[transition-state theory on optB88-vdW//r2SCAN+rVV10] amorphous HfO2 with 6.7 OH/nm², reaction O-H* + Ru(tmm)(CO)3 → O-Ru(CO)3(tmm·H)* (Ru(tmm)(CO)3 = tricarbonyl(trimethylenemethane)ruthenium) at a full inhibitor layer of butylphosphonic acid (bound by BuPO3H2 + OH* → PC4H10O3* + H2O; 3.3 per nm²), less one molecule per cell,, 1.19 nm² periodic slab, gas held at 10 Pa (remark: not checked against measurements; from a constrained structure, not a true saddle; one patch of a glass that a learned potential made; the true top may be higher; with estimated vibrations): Ea(from adsorbed state, 250 °C) in the Arrhenius rate law = 1.15 eV, common logarithm of the forward reaction rate coefficient (per second, from the adsorbed state) at 250 °C = 0.8, log10 of the gross forward rate per site in s⁻¹ at 250 °C, not corrected for the reverse reaction = -3.0
[LAK ΔSCF on r2SCAN geometries] low-density a-InGaZnO4 model with ρ = 5.53 g·cm⁻³, Zn atom (with a share of the trapped electrons; neighbours O at 1.90 and 1.94 Å; nearest metal In at 2.61 Å; 2.83 Å from the defect) at an O vacancy holding one H (charge -1; as H on metal; the missing O was bonded to 1 Ga and 2 Zn; nearest metals Ga at 1.6 Å, Zn at 2.4 Å, Zn at 2.8 Å, Zn at 3.3 Å and Ga at 3.3 Å) (remark: not checked against measurements; a learned potential made the glass; metals trap two of the electrons, and in HSE06 such forms are almost never as stable as charge +1; without the cell's charged background, about 0.2 eV higher per unit of positive charge): Zn 2p BE shift vs. mean Zn BE of the defect-free film = 0.39 eV